{"formula": "an O vacancy with added H near the interface of monoclinic HfO2(001) on amorphous SiO2", "case": "0.7 Å into the monoclinic HfO2 from interface 1", "xc": "HSE06", "remark": "one site in one model; the passivant doesn't stay bonded at the defect; its depth differs with its charge", "net spin moment (charge state +3) [μB]": 0.00, "length of the H atom's shortest bond, to O (charge state +3) [Å]": 0.964, "intrinsic atomic orbital (IAO) charge of the H atom (charge state +3) [e]": 0.40}
{"formula": "substitutional N on an O site near the amorphous SiO2/amorphous InGaZnO4 interface", "case": "0.8 Å from interface 1 in a-InGaZnO4, coordinated by 1 Ga, 1 In and 1 Si", "xc": "HSE06", "remark": "one site in one model", "net spin moment (charge state +1) [μB]": 0.00, "length of the N atom's shortest bond, to O (charge state +1) [Å]": 1.515, "intrinsic atomic orbital (IAO) charge of the N atom (charge state +1) [e]": -0.60}
{"formula": "N-vacancy–2F complex near the interface of a Si3N4 overlayer on the polar GaN faces", "case": "1.2 Å inside the a-Si3N4 layer, measured from interface 1 with the Ga-face (0001) of GaN", "xc": "HSE06", "remark": "one site in one model", "net spin moment (charge state +1) [μB]": 0.00}
{"formula": "near-interface V_Ga-H defect in a pseudomorphic Al0.25Ga0.75N/GaN(0001) heterostructure", "case": "4.2 Å into the Al0.25Ga0.75N from interface 1, the Ga face, (0001), of GaN against Al0.25Ga0.75N", "xc": "HSE06", "remark": "one site in one model", "net spin moment (charge state -2) [μB]": 0.00, "length of the H atom's shortest bond, to N (charge state -2) [Å]": 1.030, "intrinsic atomic orbital (IAO) charge of the H atom (charge state -2) [e]": 0.34}
{"formula": "a Si vacancy near the interface of SiO2 on relaxed Si0.25Ge0.75(001)", "case": "8.0 Å into the Si0.25Ge0.75 from interface 1, at a site bonded to 3 Ge + 1 Si", "xc": "HSE06", "remark": "one site in one model; the carrier is trapped on other atoms nearby", "net spin moment (charge state +1) [μB]": 1, "shortest distance across the vacancy, Ge-Ge (charge state +1) [Å]": 3.31, "largest Hirshfeld spin of one atom, on Ge (charge state +1) [μB]": 0.40}
{"formula": "nitrogen on the oxygen site near the Al2O3/Al0.25Ga0.75N(0001) interface", "case": "depth 2.9 Å in a-Al2O3 from interface 2 with the N face (000-1) of Al0.25Ga0.75N, site with 3 Al neighbours", "xc": "HSE06", "remark": "one site in one model; its depth differs with its charge", "net spin moment (charge state +1) [μB]": 0.00, "length of the N atom's shortest bond, to O (charge state +1) [Å]": 1.519, "intrinsic atomic orbital (IAO) charge of the N atom (charge state +1) [e]": -0.68}
{"formula": "C at an interstitial site near the interface between (1-100)-oriented 4H-SiC and its SiO2 overlayer", "case": "d = 6.2 Å into 4H-SiC (interface 2), q = +2: 1 C + 2 Si bonded, q = -2: 4 Si bonded", "xc": "HSE06", "remark": "one site in one model", "net spin moment (charge state +2) [μB]": 0.00, "length of the C atom's shortest bond, to C (charge state +2) [Å]": 1.256, "intrinsic atomic orbital (IAO) charge of the C atom (charge state +2) [e]": -0.28}
{"formula": "an As dangling bond (backed by one Al, one Ga and one In) with Se in place of the As near the interface of Al2O3 on As-terminated In0.5Ga0.5As(001)", "case": "0.8 Å into the In0.5Ga0.5As from interface 2, the lower As-terminated (001) face of In0.5Ga0.5As against Al2O3", "xc": "HSE06", "remark": "one site in one model", "net spin moment (charge state 0) [μB]": 0.00, "length of the Se atom's shortest bond, to Ga (charge state 0) [Å]": 2.512, "intrinsic atomic orbital (IAO) charge of the Se atom (charge state 0) [e]": -0.28}